First-principles data

Crystal  Space group  Case  Functional  Remark  Result
the Σ21 (541)[-111] symmetric tilt grain boundary in fcc Rh  -  -  r2SCAN meta-GGA  a lower structure may exist  radius of the largest interstitial hole, to the nearest nucleus 2.16 Å
molybdenum  #229  W_Mo at a ⟨100⟩-type edge dislocation, b = ⟨100⟩, line direction ⟨011⟩, slip plane (011), defect spacing of 8.9 Å along the line  GGA-PBEsol  -  distance from W to its nearest atom (at the core) 2.57 Å; Löwdin charge of W (at the core) 0.14 e; distance of its best site from the core's centre 4.2 Å; excess Voronoi volume of its best site in the clean core 4.1 %